Computed values

| Compound | Symmetry | System | Theory | Remark | Result |
|---|---|---|---|---|---|
| one Mo atom on free-standing monolayer h-BN with a single B vacancy, at 2% biaxial tension | - | - | HSE06+rVV10 on r²SCAN+rVV10 geometries | the same calculation in r2SCAN+rVV10 missed its lab check | adsorption energy at the most stable site, relative to the isolated atom (positive = bound) 9.58 eV; saddle-point energy for permeation relative to the free atom -7.92 eV; ΔE at the most stable site, relative to an adatom on the defect-free sheet -9.34 eV; energy at the through-sheet saddle point with respect to an adatom on the defect-free sheet -7.68 eV |
| reaction Ru(C6H6)(tmm)(g) + 2 (CH3)3CNH2(g) → Ru(s) + 8 C2H4(g) + 2 HCN(g) | - | tmm: trimethylenemethane | ωB97M(2) with measured sublimation enthalpies | the same calculation in ωB97M-V missed its lab check | ΔHr at 298 K 7.38 eV |
| LaIr3 | R-3m | r2SCAN structure | r²SCAN with spin–orbit coupling | - | specific Sharvin conductance, (0001) plane 0.301 ×10¹⁵ S/m²; specific Sharvin conductance, (10-10) plane 0.330 ×10¹⁵ S/m²; specific Sharvin conductance, (11-20) plane 0.331 ×10¹⁵ S/m²; specific Sharvin conductance, (10-11) plane 0.329 ×10¹⁵ S/m² |
| amorphous In-Ga-Zn oxide (In:Ga:Zn = 1:3:6) | - | Zn atom (neighbours O at 1.92, 1.93 and 1.99 Å; H at 1.73 Å; nearest metal Zn at 2.88 Å; 1.73 Å from the defect) at interstitial H (charge 0; as H on metal; nearest metals Zn at 1.7 Å, Zn at 1.7 Å, Zn at 2.8 Å, Zn at 3.0 Å and Zn at 3.1 Å) | r²SCAN | a learned potential made the glass; the structure isn't a minimum in HSE06; this form is never the stable one in HSE06 | atomic s spin population ρs in the PAW sphere -0.005 electrons; atomic p spin population (PAW sphere) 0.010 electrons; d contribution to the atomic spin moment inside the PAW sphere 0.032 electrons |
| the 180° domain wall on (10-10) in wurtzite BN | - | the zigzag inversion boundary IDB*, at +2% biaxial strain across the polar axis | HSE06 on r²SCAN+rVV10 geometries | not checked against measurements | γDW 753.4 mJ/m²; DW migration barrier (whole wall, one step) 1652.7 mJ/m² |
| the reaction CH2OH* → HCHO* + H* on Al/Ni-terminated NiAl(110) | - | - | r²SCAN+rVV10//rev-vdW-DF2 | the same calculation in rev-vdW-DF2 missed its lab check | ETS − EIS, with the adsorbed reactant as initial state 0.53 eV |
| gas-phase reaction BMe3 + NH3 → BMe2(NH2) + CH4 | - | - | ωB97M(2)//PBE0-D3(BJ) | not checked against measurements | ΔrH(298 K) -129.2 kJ mol⁻¹ |
| adlayer of atomic Mo on Mo/N-terminated β-Mo2N(001) | - | 1.08 nm² cell | rev-vdW-DF2 | at best metastable in rev-vdW-DF2 | WF at 20.4 per nm² 4.12 eV; adsorbate Bader charge, averaged over the adlayer, at 20.4 adsorbates/nm² 0.07 e |
| GaN:B (16.7 cat%), layered hexagonal structure with the layers fixed flat | - | clamped to the wurtzite phase's (0001) plane at +2% biaxial strain, one quasi-random Ga40B8N48 cell | r²SCAN+rVV10 | not checked against measurements | ΔE vs. wurtzite film 381.4 meV per formula unit |
| amorphous InGaZnO4 of low density (5.53 g/cm³) | - | In atom (bonded to 5 O; 3.59 Å from the defect) at an O vacancy holding two H (charge 0; as two H on metals; the missing O was bonded to 2 In and 1 Zn; nearest metals In at 2.0 Å, Zn at 2.1 Å, In at 2.1 Å, Zn at 3.6 Å and Zn at 3.6 Å) | LAK on r²SCAN geometries | such values missed their lab check, which had only other elements; a learned potential made the glass; the sign means little, as η is near 1 | C_Q(¹¹⁵In) -49 MHz |
| C2H5* → CH3* + CH2* on Ni/Si-terminated NiSi(111) | - | - | r²SCAN+rVV10//rev-vdW-DF2 | the same calculation in rev-vdW-DF2 missed its lab check | ETS − EIS, with the adsorbed reactant as initial state 2.33 eV |
| Nb3Rh | Pm-3n | r2SCAN structure | LAK | - | specific Sharvin conductance, (001) plane 0.472 ×10¹⁵ S/m²; specific Sharvin conductance, (110) plane 0.487 ×10¹⁵ S/m²; specific Sharvin conductance, (111) plane 0.511 ×10¹⁵ S/m² |
| zinc-blende GeSi | F-43m | ordered model | GGA-PBEsol | - | d(Si–Ge) for the 4 closest Ge atoms 2.41 Å; radial force constant kr between Si and each of its 4 nearest Ge neighbours 7.2 eV/Å² |
| Y,F-codoped polar orthorhombic HfO2 (Pca2₁) with Y on 12.5% of cation sites and F on 6.25% of anion sites | - | stress-free, one quasi-random Hf28Y4O60F4 cell, single domain, axis 1 the long one and 3 along the polarization as counted from fluorite | r²SCAN | not checked against measurements | e33 -1.02 C/m2; e31 -1.29 C/m2; e32 -1.16 C/m2; e15 -0.19 C/m2; e24 0.59 C/m2 |
| isolated slab with 8 metal-atom layers built from bulk P42/nmc ZrO2 in the (112) orientation | - | indexed on a 3.6 × 3.6 × 5.2 Å cell, at -1.5% biaxial strain, bare | PBEsol on r²SCAN+rVV10 geometries | not checked against measurements | surface formation energy (mean of both faces, relative to the equally strained crystal) 1.6 J m⁻²; energy above the unstrained bulk P21/c phase 523.3 meV per cation; bulk energy difference ΔE (equally strained parent crystal minus unstrained monoclinic P21/c) 87.6 meV per cation; absolute difference in E_vac between the top and bottom surfaces 0.00 eV |
| clean Cu(111) | - | reaction [C8H17S]* + HfCp(NMe2)3 → NMe2* + [C8H17S]Hf(C5H5)(NMe2)2 (HfCp(NMe2)3 = (cyclopentadienyl)tris(dimethylamido)hafnium) at a full inhibitor layer of 1-octanethiol (bound by OctSH → C8H17S* + ½ H2; 6.1 per nm²), 1.48 nm² cell, gas at 10 Pa | transition-state theory on optB88-vdW//r²SCAN+rVV10 | not checked against measurements; a surface atom is drawn up, over an unknown barrier; an inhibitor lifts off the surface, over an unknown barrier; from a constrained structure, not a true saddle; with estimated vibrations | activation energy of the reaction from the adsorbed state, from the local Arrhenius slope at 250 °C 4.50 eV; common logarithm of the forward reaction rate coefficient (per second, from the adsorbed state) at 250 °C -30.6; log10 of the fraction of impinging molecules that react at 250 °C -43.9 |
| B-doped 4H-SiC (P6₃mc, 1.3×10²¹ cm⁻³, 2.78% of Si sites substituted) | - | periodic array of neutral dopants, site beside 4 C (hexagonal), at the undoped r2SCAN lattice, site symmetry 3m, no spin-orbit coupling | HSE06 on r²SCAN geometries | this method missed its lab check; another form is close in energy, and other methods may prefer it | c-axis optical effective mass of the pure host with the Fermi level rigidly shifted to give the same hole density 0.937 mₑ; optical (conductivity) effective mass of holes normal to the c axis (undoped host, RBA, same carrier density) 1.08 mₑ |
| Si(111), with one OH on each top Si atom | - | reaction O-H* + SiMe3(NMe2) → O-SiMe3* + HNMe2 (first ligand exchange), 1.15 nm² cell | HSE06-D3(BJ)//r²SCAN+rVV10 | not checked against measurements | reactant adsorption energy (negative if bound) -0.74 eV; reaction energy from separated reactants to separated products -0.95 eV; reaction energy from separated reactants to adsorbed products, before desorption -1.33 eV; product desorption energy 0.38 eV |
| *CH3N(C)CH2CH → *CH3N(C)CH2C + *H on the Al/Co-terminated CoAl(110) facet | - | - | optB88-vdW//rev-vdW-DF2 | the same calculation in rev-vdW-DF2 missed its lab check; the program warned about an electronic state | ETS − EIS, with the adsorbed reactant as initial state 0.12 eV |
| perovskite cell of 4 SrTiO3 units with 1 of its titanium atoms replaced by zirconium | - | (111) film at 0% biaxial strain, space group P1, pseudocubic axes a ≤ b ≤ c, single domain at 0 K and fixed strain | GGA-PBEsol | the same calculation in r2SCAN+rVV10 missed its lab check; for one orientation of the dopants; the cell is polar, so this may be a frozen ferroelectric's response; omits the quantum motion that keeps real SrTiO3 non-polar | minimum principal static relative permittivity 50.7; intermediate principal value of the static permittivity tensor 86.4; largest eigenvalue of the static dielectric tensor 108 |
| clean Ta(110) | - | ordered monolayer of the carboxylic acid C13H26O2 (R-COOH → RCOO* + ½ H2, R = dodecyl), 3.72 molecules per nm², 2 per cell | r²SCAN+rVV10 on rev-vdW-DF2 geometries | not checked against measurements; a carboxylate has bent over, and binds through its carbon too | per-molecule reaction energy ΔEr (from the uncoated surface and gaseous reactant, ΔEr < 0 favorable) -4.61 eV |
| electron-impact ion-pair formation from gas-phase HOCH2CH2OH yielding rearranged CH2CH2OH⁺ and the OH⁻ anion | - | parent molecule: ethylene glycol | ωB97M-V//ωB97X-D3(BJ) | not checked against measurements | thermodynamic threshold energy at 0 K 8.63 eV |
| neutral Be atom interacting with a neutral Sn atom in vacuum | - | lowest electronic state found, classical scattering by the repulsive part of the potential, by centre-of-mass energy | scalar-relativistic r²SCAN | not checked against measurements | transport cross-section σtr at E = 100 eV 2.48 Å²; transport cross-section σtr at E = 300 eV 1.35 Å²; transport cross-section σtr at E = 1000 eV 0.591 Å²; transport cross-section σtr at E = 3000 eV 0.245 Å² |
| LaF3(0001) slab | - | top La atom (originally bonded to 9 F) carrying 2 Me2amd (the surface has 2 F fewer; Me2amd = N,N'-dimethylacetamidinate), 1.33 nm² cell | r²SCAN+rVV10 | a state may be metastable | Bader atomic charge of La 2.34 e; overall QTAIM (Bader) charge of the ligands -1.34 e; displacement of the La atom toward the vacuum 0.17 Å; shortest lanthanum–surface bond length 2.40 Å; number of remaining La–surface bonds 8 |
| amorphous In-Ga-Zn-O (In:Ga:Zn = 4:2:3) | - | O atom (bonded to 2 In and 1 Ga; 3.27 Å from the defect) at an O vacancy holding two H (charge +2; as one H on metal and a hydroxyl; the missing O was bonded to 3 In; nearest metals In at 2.1 Å, In at 2.5 Å, Zn at 2.8 Å, In at 2.9 Å and Zn at 3.4 Å) | LAK on r²SCAN geometries | such values missed their lab check; a learned potential made the glass | ¹⁷O quadrupole coupling constant (C_Q) 4.93 MHz |
| Cs adatom on free-standing graphene with a hexavacancy (one six-membered ring missing) whose 6 rim atoms are replaced by N | - | - | RPBE on r²SCAN+rVV10 geometries | the same calculation in r2SCAN+rVV10 missed its lab check | adsorption energy at the most stable site, relative to the isolated atom (positive = bound) 3.60 eV; saddle-point energy for permeation relative to the free atom -2.83 eV; ΔE at the most stable site, relative to an adatom on the defect-free sheet -2.50 eV; energy at the through-sheet saddle point with respect to an adatom on the defect-free sheet -1.74 eV |
| a-Al2O3 slab with 7.2 surface OH per nm² | - | MoCl5 adsorbed on a full inhibitor layer of butanoic acid (bound by nPrCOOH + OH* → C4H7O2* + H2O; 4.5 per nm²), 1.11 nm² cell | transition-state theory on optB88-vdW//r²SCAN+rVV10 | not checked against measurements; one patch of a glass that a learned potential made; the slab has a lower form; with estimated vibrations | log10 k_des (k_des in s⁻¹) for desorption of the intact molecule at 250 °C 10.7; log10 k_des (k_des in s⁻¹) for desorption of the intact molecule at 400 °C 12.0; log10 k_des (k_des in s⁻¹) for desorption of the intact molecule at 550 °C 12.8 |
| substitutional Sc on the Mo site in freestanding 2H-MoTe2 monolayer | - | - | HSE | a lower bound, as the guest's own compounds aren't counted; not checked against measurements | neutral defect formation energy under Mo-rich conditions, with μ_Sc referenced to hcp Sc -0.67 eV; neutral defect formation energy under Te-rich conditions, with μ_Sc referenced to hcp Sc -1.67 eV |
| symmetric tilt grain boundary on the (301) plane about the [010] axis in MoSi2 (C11b structure) | - | - | r²SCAN | not checked against measurements | W_sep 3.82 J m⁻² |
| adsorbed Lu atom on Lu/Si-terminated LuSi(001) (CrB structure) | - | ideal cut | RPBE + transition-state theory with r²SCAN vibrations | the same calculation in r2SCAN missed its lab check on pure metals' adatoms; this ideal face wouldn't be stable in equilibrium | log10 of the single-defect diffusivity in the [100] direction in cm² s⁻¹ at 300 °C -14.4; log10 of the surface mass-transport diffusivity δD (cm³/s) at 100 °C along [100], stoichiometric crystal -48.5; log10 of the surface mass-transport diffusivity δD (cm³/s) at 300 °C along [100], stoichiometric crystal -34.9; log10 of the surface mass-transport diffusivity δD (cm³/s) at 400 °C along [100], stoichiometric crystal -31.1 |
| wurtzite AlN | P63mc | Ag on Al's site, charge -2, no free-carrier scattering, 1e20 defects/cm³, averaged over directions | r²SCAN + T-matrix and Boltzmann transport | this method missed its lab check on dopants that give free carriers; the defect's scattering is probably a little low | lattice thermal conductivity κL at 300 K including only the force-constant perturbation of the defect 159 W/m·K |
| reaction Al(N(CH3)2)3* + TiCpCl3* → Al(N(CH3)2)3Cl* + TiCpCl2* on Al-terminated Al3Ti(110) | - | - | harmonic transition-state theory on optB88-vdW//rev-vdW-DF2 | the same calculation in rev-vdW-DF2 missed its lab check on barriers | log10 of the forward rate constant in s⁻¹ at 200 °C, per site at unit coverages 1.1; log10 of the forward rate constant in s⁻¹ at 300 °C, per site at unit coverages 2.8; log10 of the forward rate constant in s⁻¹ at 400 °C, per site at unit coverages 4.0; log₁₀(k_−1/s⁻¹), reverse step, per site with θ = 1 for each reacting adsorbate, T = 300 °C -0.8 |